Simulation summary

| Compound | Space group | System | Method | Work function Φ [eV] |
|---|---|---|---|---|
| Ge5Te6 | R-3m, No. 166 | (0001)-oriented surface | r2SCAN+D4 | 4.88 |